Crystal  Space group  Functional  Remark  Formation energy per atom [eV atom⁻¹]
Zn3Se2Te  Cc  PET-OMAD-S (machine-learned potential)  -  -0.57
Ru$_2$Ni$_3$Al$_2$Si$_3$  Amm2  MACE-MPA-0 (machine-learned potential)  -  -0.57
K$_4$InCl$_5$  I4/m  r2SCAN meta-GGA  -  -1.96
Hf2Zr4CoIn2  Amm2  GGA-PBEsol  -  -0.27
CoNi4Cu5  C2/m  GGA-PBEsol  -  0.06
BiTaO$_4$  P$\bar{1}$  DFT-LDA  doubtful: it includes the strain energy of another functional's geometry  -2.60
ScHfZn$_2$  Fm$\bar{3}$m  GGA-PBEsol  -  -0.27
Sr$_3$Al$_2$Si$_2$  Immm  PET-OMat-S (machine-learned potential)  -  -0.40
Au$_4$Ag$_3$CdIn  Cm  OFR2  -  -0.13
Ta$_4$FePt  P4/mcc  PET-OMat-S (machine-learned potential)  -  -0.29
Co$_6$GaAl$_5$  Cmmm  DFT-LDA  doubtful: it includes the strain energy of another functional's geometry  -0.64
TiNb2Ru3  P4/mmm  HSE06 hybrid DFT  doubtful: it includes the strain energy of another functional's geometry  -0.55